First-principles data

Ag2RuBr6, V_Ag[0] center in a sheet, supercell of 36 atoms by DFT-r2SCAN -> electron affinity 6.34 eV
Cs3RbAu4O4 [Imm2] by MACE-MPA-0 (machine-learned potential) -> transverse speed of sound in a polycrystal 1.161 km/s, elastic Debye temperature 128.1 K
Zr7SnNb2C4N6 [Cm], distant pair by SG4 (remark: doubtful: it includes the strain energy of another functional's geometry) -> interaction energy of the pair (negative for attraction) -0.063 eV
Fe4CoPt3 [I4/mmm], (100) face, 7.5 Å thick film by DFT-HSE06 -> calculated band gap 0.00 eV
Ti5GeSb2 [I4/mcm] by BEEF-vdW -> density of states within about 0.4 eV of the Fermi level 0.902 states/eV per atom
tellurium trioxide [R-3c], P_O center, 1 out of 24 by DFT-r2SCAN -> lattice constant c 13.56 Å, mean distance from the doped site to its 2 nearest neighbours 1.578 Å, change in volume per atom 10.00 %
NaMgIrH6 [F-43m], Mn substituting for Ir, 1 in 4 by MS-PBEl -> net spin moment of the cell 2 μB, largest spin moment on one atom 2.063 μB
Rb2K4SbBi [P-6m2], Cs_Rb center (next to 3 Bi and 6 K), 1 out of 6 by HSEsol -> calculated widest gap near the Fermi level 0.445 eV, calculated gap between filled and empty levels 0.445 eV
Cd3Zn2S3Te2 [I-4m2] by Stillinger-Weber (force field) -> lowest optical phonon at the zone centre (negative if imaginary) 54.27 cm⁻¹
MgLa3In12 [P4/mmm], V_In[0] center (site 4 of 5), 32-atom supercell, referenced to the pure elements by DFT-PBEsol -> formation energy 1.52 eV
Ti4CuTe8 [F-43m] by DFT-PBEsol -> calculated band gap 0.00 eV
TiRh5Zn2 [I4/mmm], (100) surface, 7.8 Å film by DFT-HSE06 -> calculated band gap 0.00 eV
ZnPS3 [R-3] by HSE06+D3 -> calculated smallest direct gap 3.730 eV
La8As3P3N [R-3m], V_P[0] center, supercell of 30 atoms by r²SCAN+SOC -> density of states within about 0.4 eV of the Fermi level 0.644 states/eV per atom
PtPdTe3S, Au_Pt center in a sheet, 1 out of 4 by r²SCAN+rVV10 -> density of states within about 0.4 eV of the Fermi level 0.433 states/eV per atom
PtSiS [Pca21], (100) surface, 5.8 Å film by DFT-r2SCAN -> surface energy 0.56 J/m²